tetragonal intermetallic Fe5Pt3 (space group I4/mmm)
functional: PBEsol
density of electronic states g(E) within roughly 0.2 eV on either side of the Fermi level: 0.924 states/eV per atom
spin polarisation of the electronic states near the Fermi level: -53.45 %
GH: 75.21 GPa
Hill-averaged Young's modulus: 201.7 GPa
single-crystal elastic constant C11: 270.0 GPa
single-crystal elastic constant C12: 189.9 GPa

hexagonal diamond Sn (space group P63/mmc)
functional: PBEsol
density of electronic states g(E) within roughly 0.2 eV on either side of the Fermi level: 0.052 states/eV per atom
GH: 22.75 GPa
Hill-averaged Young's modulus: 57.89 GPa
single-crystal elastic constant C11: 75.73 GPa
single-crystal elastic constant C12: 29.75 GPa
single-crystal elastic constant C13: 20.48 GPa
observed: Sn (I41/amd): shear modulus = 19 GPa (single crystal); Sn (tetragonal, I41/amd): Young's modulus = 49.9 GPa

MgHg2Te3 (space group P-3m1)
functional: HSE06
density of electronic states g(E) within roughly 0.2 eV on either side of the Fermi level: 0.435 states/eV per atom

orthorhombic intermetallic AlNb2Mo (space group Immm)
functional: LDA
density of electronic states g(E) within roughly 0.2 eV on either side of the Fermi level: 0.835 states/eV per atom
average electron speed at the Fermi level: 3.120 10⁵ m/s

monoclinic ordered Sn0.5Ge0.5Pb2 (space group Cm), at 2 GPa
functional: PBEsol
density of electronic states g(E) within roughly 0.2 eV on either side of the Fermi level: 0.200 states/eV per atom

tetragonal intermetallic PtNi4Al5 (space group P4/m), -3% biaxial strain in the (001) plane
functional: PBEsol
density of electronic states g(E) within roughly 0.2 eV on either side of the Fermi level: 0.398 states/eV per atom
strain energy per atom: 7.603 meV per atom
mean biaxial stress (tension positive): -2.617 GPa

hexagonal intermetallic Mn5Pt (space group P-62m), on the lattice of Mn5Ni
functional: HSE06
density of electronic states g(E) within roughly 0.2 eV on either side of the Fermi level: 0.807 states/eV per atom

monoclinic intermetallic Lu3Ru2Zn4 (space group C2/m), on the lattice of La3Ru2Zn4
functional: LDA
density of electronic states g(E) within roughly 0.2 eV on either side of the Fermi level: 0.533 states/eV per atom